Computed values

GGA-PBE predicts that MnP-type nickel monosilicide (Pnma, orthorhombic) (remark: doubtful: it includes the strain energy of another functional's geometry) has a formation energy of -0.46 eV/atom. Experiment gives it a formation enthalpy of -85.3 kJ/mol (298 K).
MACE-MPA-0 (machine-learned potential) gives intermetallic NiAgAl₂ (R3m, rhombohedral) an elastic constant C44 of 35.41 GPa, a Poisson's ratio (Hill average) of 0.350, a longitudinal speed of sound in a polycrystal of 4.947 km/s, a transverse speed of sound in a polycrystal of 2.374 km/s and an elastic Debye temperature of 321.9 K.
rev-vdW-DF2 gives a sheet of TiSnSe4 (C2/m) (3 layers) a density of states within about 0.2 eV of the Fermi level of 0.318 states/eV per atom.
GGA-PBEsol gives the (111) face of fcc cobalt metal (8.0 Å film) a surface energy of 2.41 J/m2. In the lab, Co (Fm-3m) shows a mean surface energy of 1.95 J/m² (solid at melting point).
revPBE gives the (010) surface of SnGeTe2 (Cm) (8.6 Å film) an ionization potential of 4.63 eV.
GGA-PBEsol gives a neutral N vacancy in Ta2NbN3 (P-6) (36-atom cell) a mean outward shift of the defect site's first shell of neighbours of -0.017 Å and a largest shift of a host atom of 0.095 Å.
GGA-PBEsol predicts that Ga substituting for Co in Fe2CoNi (P4/mmm) (12.5% Ga) has a lattice constant a of 3.522 Å, a lattice constant c of 3.486 Å, a mean distance from the doped site to its 12 nearest neighbours of 2.514 Å and a change in volume per atom of 0.236 %.
PBE+D3(BJ) gives a bismuth atom occupying a tungsten lattice site (next to 6 Se) in W₂SSe₃ (P3m1, trigonal) (25% Bi) a computed gap between filled and empty levels of 0.000 eV.
MACE-MPA-0+D3(BJ) (machine-learned potential) predicts that Ge₃N₂O₃ (Cmcm, orthorhombic) has a shear modulus (Hill average) of 85.13 GPa, a Young's modulus (Hill average) of 215.5 GPa, a highest zone-centre vibration of the computed cell of 762.9 cm⁻¹, a Poisson's ratio (Hill average) of 0.266, a longitudinal speed of sound in a polycrystal of 6.909 km/s and a transverse speed of sound in a polycrystal of 3.903 km/s.
GGA-PBE gives Hf3TiO8 (I-42m) a formation energy of -3.40 eV/atom.
GGA-PBE gives the (001) face of tungsten digermanide (WGe₂) (I4/mmm, tetragonal) (8.2 Å film) (remark: doubtful: it includes the strain energy of another functional's geometry) a surface energy of 1.39 J/m2.
revPBE predicts that a neutral Al vacancy (site 2 of 2) in SrAl4O7 (C2/c) (24-atom cell, from the pure elements) (remark: doubtful: it includes the strain energy of another functional's geometry) has a formation energy of 12.17 eV.